rock-salt potassium fluoride, (001) facet, thickness t = 8.1 Å by PBE => electron affinity (EA) 0.9 eV
wurtzite MgO (P63mc), (11-20) surface, 6.6 Å film by HSE06 => electron affinity (EA) 2.2 eV [observed: MgO (Fm-3m): electron affinity 1 eV]
Ga₂AlPAs₂ (P3m1), (112̄0) facet, thickness t = 10.0 Å by HSE06@PBE => electron affinity (EA) 4.1 eV
GeBiSbTe₄ (R3m), 2D sheet, 1 layer thick by r2SCAN+rVV10 (remark: doubtful) => electron affinity (EA) 4.2 eV
Al₃As₂Bi (I4̄m2), (100) facet, thickness t = 10.4 Å by PBEsol => electron affinity (EA) 4.5 eV
B₂NP (R3m), (112̄0) facet, thickness t = 5.8 Å by PBE => electron affinity (EA) 4.2 eV
Cu3In2AlO6 (C2/m), (100) surface, 5.1 Å film by PBEsol => electron affinity (EA) 4.5 eV
rock-salt thallium monobromide (Fm3̄m), (001) facet, thickness t = 16.9 Å by PBE => electron affinity (EA) 3.0 eV
chalcopyrite MgSnAs₂ (I4̄2d), (110) facet, thickness t = 8.7 Å by HSE06 => electron affinity (EA) 4.1 eV
SnGe₄Si (P3m1), (112̄0) facet, hydrogen-terminated film, 4.1 Å thick by PBEsol => electron affinity (EA) 3.1 eV
Ti₂N₂O (Cmc2₁), (110) facet, thickness t = 20.8 Å by HSE06 (remark: doubtful: the cells may differ in a second way, such as a distortion that only some of them made, so their differences needn't come from the stated change) => electron affinity (EA) 2.4 eV
calcium dicarbide-II, (010) facet, thickness t = 8.2 Å by PBE => electron affinity (EA) 3.3 eV